dissociative electron capture by gaseous FeO(OH) to form the FeO⁻ anion and neutral OH by CCSD(T)//ωB97X-D3(BJ) (remark: not checked against measurements; some of this molecule's thresholds have a large triples correction; a ground state's spin is unsure) => thermochemical threshold energy at 0 K 2.61 eV
gaseous AlOCl, name: chlorooxoaluminium by ωB97M-V//ωB97X-D3(BJ) => Al 3s share of the extra electron's orbital in the relaxed anion 43 %, O 2p share of the extra electron's orbital in the relaxed anion 20 %, Al 3p share of the extra electron's orbital in the relaxed anion 17 %, Cl 3p share of the extra electron's orbital in the relaxed anion 10 %, share of the extra electron's orbital in the relaxed anion that lies outside the free atoms' occupied shells 9 %, root-mean-square radius of the extra electron's orbital in the relaxed anion 2.0 Å
a-SiN:H with 20 at.% H (Si44N62H26 model), one CO2 molecule, lowest-energy interstitial site of one cell, centre 2.61 Å from the nearest pristine host atom, shortest contact with the host O···H 2.14 Å by r2SCAN on r2SCAN+rVV10 geometries (remark: not checked against measurements; the glass is a bond-switching model; for the intact gas, which may also react with the glass) => solution energy (from the free gas, negative if bound) -0.32 eV
gas-phase reaction GaEt2 → GaEt + Et by PBE0-D3(BJ) (remark: not checked against measurements) => bond dissociation enthalpy at 298 K 126.8 kJ/mol, reaction entropy at 298 K and 1 bar 178 J/(mol K)
the aqueous cleavage of the Si-N bond of Si(NH2)3-NH2 (a cluster model of silicon nitride) by acid hydrolysis with H3O⁺, 3 further explicit waters, etchant at 1 mol/L, associative path by DLPNO-CCSD(T)/CBS//B3LYP-D4 plus ωB97M-V/SMD solvation (remark: this method missed its lab check; the change with temperature is unreliable; ωB97M-V's Si-N barriers are far below those from measured etch rates) => log10 of the Eyring rate per bond in s⁻¹ (80 °C, 1 mol/L of etchant) 6.6, log10 of the Eyring rate per bond in s⁻¹ (160 °C, 1 mol/L of etchant) 8.0
sinoite (disilicon dinitride oxide), substitutional carbon on the nitrogen site, most favourable atomic arrangement for each defect charge by DFT-HSE06 (remark: not checked against measurements) => relaxation volume (charge -1, Fermi level at the valence band top) 7.1 Å³, relaxation volume (charge -1, Fermi level at the conduction band bottom) -2.2 Å³, slope of the formation energy with tensile biaxial strain in the (001) plane (charge -1, Fermi level at the valence band top) -92 meV/%, slope of the formation energy with tensile strain under uniaxial stress along [100] (charge -1, Fermi level at the valence band top) -33 meV/%
AlMe2(OiPr) adsorbed on hydroxylated anatase TiO2(001), with 4.7 terminal OH per nm², molecular adsorption, coverage 0.78 nm⁻² by ωB97M-V//r2SCAN+rVV10 (remark: not checked against measurements; the real surface's reconstruction is left out; counts from the monomer, though the vapour can be largely dimers) => adsorption energy (negative if bound) -2.39 eV
TiN(111) ending in a complete oxygen layer at the would-be nitrogen sites, with every third O atom bonded to H, reaction O-H* + MoO2Br2 → O-MoOBr2(OH)*, 0.93 nm² periodic slab, gas held at 10 Pa by transition-state theory on rev-vdW-DF2//r2SCAN+rVV10 (remark: this method missed its lab check on sticking probabilities; crowded by its periodic images; the adsorbed molecule is an ion; the product can fall back, so it assumes a further step that takes 1 s) => log10 of the net rate per site in s⁻¹, ignoring competing reactions (150 °C) -1.8, log10 of the net rate per site in s⁻¹, ignoring competing reactions (250 °C) -4.1, log10 of the net rate per site in s⁻¹, ignoring competing reactions (350 °C) -5.6, log10 of the net rate per site in s⁻¹, ignoring competing reactions (450 °C) -6.7
F on O's site in amorphous InGaZnO4 of low density (4.75 g/cm³), at an O site originally bonded to Ga at 1.83 Å, Zn at 2.00 Å, In at 2.06 Å, Fermi level at the conduction band minimum, against ½F2 and ½O2 by HISS (remark: a learned potential made the glass; not checked against measurements; one site in one model) => formation energy (charge +1) 0.09 eV
indium nitride (InN), substitutional gallium on the indium site, neutral defect, directionally averaged by PBEsol (partly with r2SCAN force constants) + T-matrix and Boltzmann transport (remark: the same calculation in r2SCAN missed its lab check; the host's gap nearly or wholly closes in this functional) => lattice thermal conductivity at 300 K (1e17 defects/cm³) 112 W/(m K), lattice thermal conductivity at 300 K (1e18 defects/cm³) 111 W/(m K), lattice thermal conductivity at 300 K (1e19 defects/cm³) 103 W/(m K), lattice thermal conductivity at 300 K (1e20 defects/cm³) 72.9 W/(m K), lattice thermal conductivity at 300 K (1e21 defects/cm³) 34.3 W/(m K)
amorphous In-Ga-Zn oxide (In:Ga:Zn = 4:1:1), O atom (bonded to 3 In and 1 Zn; to 2 In and 1 Zn without the defect; 3.84 Å from the defect) at interstitial H (charge -1; as H on metal; nearest metals In at 1.8 Å, In at 2.5 Å, In at 2.9 Å, Zn at 3.3 Å and Zn at 3.5 Å) by DFT-r2SCAN (remark: such values missed their lab check; a learned potential made the glass; usually not the lowest form at this charge; includes a lasting rearrangement of the glass) => quadrupole coupling C_Q of ¹⁷O -2.83 MHz, field-gradient asymmetry η 0.32
the aqueous reaction Si(OH)3(CH3) + H3PO4 → Si(OH)2(CH3)(OP(O)(OH)2) + H2O, undissociated molecules at 1 mol/L in pure water, no explicit solvent by LC-ωPBE-D3(BJ)/SMD//B3LYP-D4 (remark: checked against only a few measurements) => Gibbs energy of reaction at 25 °C -1.9 kJ/mol
gaseous Nb(NtBu)F2⁻, singlet, anion of: (tert-butylimido)difluoroniobium by ωB97X-D3(BJ) => Nb-N distance 1.767 Å, Nb-F distance (center to ligand) 1.932 Å, F-Nb-F angle 127 degrees, F-Nb-N angle 117 degrees
amorphous Ga-Zn-O with Ga:Zn = 5:1, Ga atom (bonded to 4 O; 3.34 Å from the defect) at an O vacancy (charge +2; the missing O was bonded to 2 Ga and 2 Zn; nearest metals Ga at 2.2 Å, Ga at 2.4 Å, Zn at 2.5 Å, Zn at 2.7 Å and Ga at 3.0 Å) by HSE06 on r2SCAN geometries (remark: such values missed their lab check; a learned potential made the glass; includes a lasting rearrangement of the glass) => quadrupole coupling C_Q of ⁷¹Ga 16.0 MHz
amorphous indium gallium zinc oxide with an atomic ratio of In:Ga:Zn = 3:2:1, O atom (of a hydroxyl; neighbours In at 2.15 Å (which has 6 O), In at 2.19 Å (5 O), Zn at 2.42 Å (5 O); H at 0.985 Å; 0.98 Å from the defect) at interstitial H (charge +1; as a hydroxyl; nearest metals In at 2.4 Å, In at 2.6 Å, Ga at 2.6 Å, Ga at 2.6 Å and Zn at 2.7 Å) by r2SCAN ΔSCF (remark: a learned potential made the glass; without the cell's charged background, about 0.2 eV higher per unit of positive charge) => core-level O 1s binding-energy shift (relative to its element's mean in the defect-free film) 1.13 eV
OH bound to the (001) face of β-Mo2N terminated by both molybdenum and nitrogen by rev-vdW-DF2 => net Bader charge on the adsorbate -0.60 e, work function change on adsorption (one adsorbate per 1.08 nm²) 0.03 eV, highest harmonic wavenumber of the adsorbate 3583 cm-1